Simulation summary

According to HSE06-D3(BJ)//r2SCAN+rVV10, the reaction SiCl2(g) → SiCl2* (addition to dangling bonds; the Si atom bridges the two sites) at the two atoms of one dimer (bare Si and bare Si) on Cl-terminated Si(001)-(2×1) except at the reaction site (2.36 nm² supercell) (remark: not checked against measurements) has a reaction energy relative to the separated reactants of -2.64 eV.
According to HSE06 ΔSCF on r2SCAN geometries, a Zn atom (neighbours O at 1.98, 2.07 and 2.14 Å; H at 1.86 Å; nearest metal Ga at 2.50 Å; 1.41 Å from the defect) at an O vacancy holding one H (charge -1; as H on metal; the missing O was bonded to 1 In, 1 Ga and 2 Zn; nearest metals Zn at 1.4 Å, Ga at 1.6 Å, Zn at 2.3 Å, In at 2.4 Å and Ga at 3.4 Å) in amorphous In-Ga-Zn oxide (In:Ga:Zn = 1:3:2) (remark: not checked against measurements; a learned potential made the glass; it may ionize in a larger cell; metals trap two of the electrons, and in HSE06 such forms are almost never as stable as charge +1; without the cell's charged background, about 0.2 eV higher per unit of positive charge) has a Zn 2p chemical shift in binding energy, referenced to the average of all Zn sites in the defect-free film of -0.38 eV.